| Crystal | Space group | System | Method | Remark | Result | observed |
|---|---|---|---|---|---|---|
| RaSrBr4 (radium strontium bromide) | R-3m, No. 166 | (0001) in-plane biaxial strain of +2% | r2SCAN | - | strain normal to the (0001) plane -2.337 % | - |
| Sn2Ag4S2Te3Se | P1, No. 1 | - | HISS | - | electron effective mass 0.14 m_e | - |
| SrPb2Bi intermetallic | P4/mmm, No. 123 | - | vdW-DF3-opt1 | without LO-TO splitting | highest zone-center phonon 125 cm-1 | - |
| AcLi2BS4 | I-42m, No. 121 | - | r2SCAN | - | mean electronic relative permittivity 5.242; long-wavelength refractive index (mean over directions) 2.289; birefringence (extraordinary less ordinary index) 0.046 | - |
| TaMn4Rh intermetallic | F-43m, No. 216 | - | PBEsol | - | longitudinal speed of sound in a polycrystal 6.275 km/s; transverse speed of sound in a polycrystal 3.263 km/s; elastic Debye temperature 474.5 K | - |
| Cu3As (copper arsenide) | P6_322, No. 182 | - | LDA (VWN) | - | density of states within about 0.2 eV of the Fermi level 0.437 states/eV per atom | - |
| Sr5MgSe6 (strontium magnesium selenide) | C2/m, No. 12 | - | r2SCAN | - | density 4.442 g/cm³; mean distance to the nearest neighbour 2.989 Å; lattice constant a 7.542 Å; lattice constant b 13.07 Å; lattice constant c 7.535 Å; β of the conventional cell 109.5 ° | - |
| AgSrI2Br | C2, No. 5 | at the lattice parameters of BaAgI2Br | GW (G0W0 from r2SCAN) | - | theoretical band gap 4.25 eV | - |
| Ga2AlSbAs2 | Cm | - | SOGGA11 | - | hole mass (harmonic mean over directions) 0.136 m_e | - |
| BaMgAu2In2 intermetallic | P-3m1, No. 164 | - | LDA | - | density of states within about 0.2 eV of the Fermi level 0.473 states/eV per atom | - |
| GePbSi2C3Sn | Cm | - | LDA | - | density of states within about 0.4 eV of the Fermi level 0.074 states/eV per atom; energy of mixing from GeSi3C3Sn and GePb3C3Sn in the Cm structure 51.78 meV/atom | - |
| lithium niobate-type TiMgO3 | - | - | N12 | - | formation energy -2.89 eV/atom | TiMgO3 (geikelite, R-3): formation enthalpy -1572.8 kJ/mol (298.15 K) |
| Zr4NiCo intermetallic | I422, No. 97 | - | PBEsol | - | density of states within about 0.4 eV of the Fermi level 1.171 states/eV per atom; highest zone-centre vibration of the computed cell 216.7 cm⁻¹ | - |
| BeZn3Se4 | I-42m | - | DD-r2SCANH+SOC | - | theoretical smallest direct gap 3.311 eV | - |
| LaZnSi (lanthanum zinc silicide) | P6_3/mmc, No. 194 | - | HISS | - | density of states within about 0.2 eV of the Fermi level 0.529 states/eV per atom; shear modulus (Hill average) 67.16 GPa; Young's modulus (Hill average) 158.7 GPa; elastic constant C11 190.3 GPa; elastic constant C12 39.56 GPa; elastic constant C13 41.89 GPa | - |
| FeB2O4 | C2/c | - | MS-B86bl | not the ground state | formation energy -1.90 eV/atom | - |